Simulation summary

1. rhombohedral Bi2Se3 (R-3m, #166), Na_Bi, chemical potentials referenced to the elemental phases: r2SCAN+rVV10 with HSE06 band edges (remark: not checked against measurements) formation energy with the Fermi level at midgap -0.68 eV, ground-state defect charge for EF − EV = Eg/2 -2 e
2. rhombohedral TiBaO3, Ru_i, chemical potentials referenced to the elemental phases: r2SCAN with HSE06 band edges (remark: a lower state may be missing; not checked against measurements) formation energy with the Fermi level at midgap 4.38 eV, ground-state defect charge for EF − EV = Eg/2 3 e
3. CuAu-I AlGaAs2, Fe_i, chemically ordered alloy, elemental reservoirs (Δμi = 0 for all species): hybrid DFT (HSE06) (remark: a lower state may be missing; a hybrid suits this metal reservoir poorly; not checked against measurements) formation energy with the Fermi level at midgap 1.67 eV, ground-state defect charge for EF − EV = Eg/2 1 e, charge-state +2 formation energy (EF at the VB maximum) 0.51 eV, charge-state +1 formation energy (EF at the VB maximum) 0.74 eV, charge-state 0 formation energy (EF at the VB maximum) 2.39 eV
4. Al8SbAs7 (F-43m, #216), Fe_i, chemically ordered alloy, elemental reservoirs (Δμi = 0 for all species): hybrid DFT (HSE06) (remark: a lower state may be missing; a hybrid suits this metal reservoir poorly; not checked against measurements) formation energy with the Fermi level at midgap 1.34 eV, ground-state defect charge for EF − EV = Eg/2 1 e, charge-state +2 formation energy (EF at the VB maximum) 0.44 eV, charge-state +1 formation energy (EF at the VB maximum) 0.51 eV, charge-state 0 formation energy (EF at the VB maximum) 2.16 eV
5. ZrSiO4 (I41/amd), Sc on Si's site, with the pure elements as reservoirs: hybrid DFT (HSE06) (remark: a hybrid suits this metal reservoir poorly; not checked against measurements) formation energy with the Fermi level at midgap 1.00 eV, ground-state defect charge for EF − EV = Eg/2 -1 e, charge-state -1 formation energy (EF at the VB maximum) 4.23 eV
6. hexagonal GeO2, Pt_Ge, chemical potentials referenced to the elemental phases: hybrid DFT (HSE06) (remark: a hybrid suits this metal reservoir poorly; not checked against measurements) formation energy with the Fermi level at midgap 7.24 eV, ground-state defect charge for EF − EV = Eg/2 0.00 e, charge-state +3 formation energy (EF at the VB maximum) 3.36 eV, charge-state +2 formation energy (EF at the VB maximum) 3.97 eV, charge-state +1 formation energy (EF at the VB maximum) 5.38 eV, charge-state 0 formation energy (EF at the VB maximum) 7.24 eV
7. GaAlSb2 (P-4m2), W on Al's site, an ordered alloy, with the pure elements as reservoirs: r2SCAN+rVV10 with HSE06 band edges (remark: not checked against measurements) formation energy with the Fermi level at midgap 4.00 eV, ground-state defect charge for EF − EV = Eg/2 1 e